When Ca3Ga2N4 in I41/acd is calculated with HSE06 hybrid DFT, the formation enthalpy is -0.75 eV/atom.
When the (21-30) surface plane of GaN (gallium(III) nitride) is calculated with r2SCAN meta-GGA, the surface energy σ is 1.96 J m⁻².
When LiS2Si in P2/c, No. 13 is calculated with HSE06 hybrid DFT, the calculated bandgap is 3.70 eV.
When the (1 0 1) surface plane of Li2SrBr4 (lithium strontium bromide) in Pnma, No. 62 is calculated with r²SCAN+rVV10, the surface energy σ is 0.31 J m⁻².
When wurtzite-derived magnesium germanium nitride is calculated with HSE06 hybrid DFT, the minimum direct CB1–CB2 splitting near the CBM (HSE06, up to 5 eV) is 2.31 eV.
When Ag5S4Sb in Cc, No. 9 is calculated with r²SCAN+rVV10, the formation enthalpy is -0.17 eV/atom.
We ran r2SCAN meta-GGA on the Zr-Zn-Pb compound Zr6ZnPb2 in P-62m, No. 189 and found that its atomic volume is 22.7 Å³ per atom.
When CrB-type tungsten monoboride is calculated with r²SCAN, with independent particles, the imaginary refractive index k of the film at 365 nm is 2.46 and the index of refraction of the film at 365 nm is 2.22.